Simulation summary

- Ge4Se3S (space group P-1), Si on Ge's site, an ordered alloy, on the 2i site with 1 S + 2 Se neighbours at a mean 2.53 Å: r2SCAN+rVV10 with HSE06 band edges only stable charge state 0.00 e
- Al₈As₇Sb (space group F-43m), boron replacing aluminum (B_Al), ordered alloy, 16e site, 3 As + 1 Sb neighbours at a mean 2.49 Å: DD-RSH-CAM only stable charge state 0.00 e
- zinc blende cadmium(II) telluride, oxygen replacing tellurium (O_Te): DFT-HSE06 only stable charge state 0.00 e
- tetragonal perovskite barium titanium oxide, lead replacing barium (Pb_Ba): DFT-HSE06 (remark: the perfect host is probably unstable at 0 K; a further charge may be stable) only stable charge state 0.00 e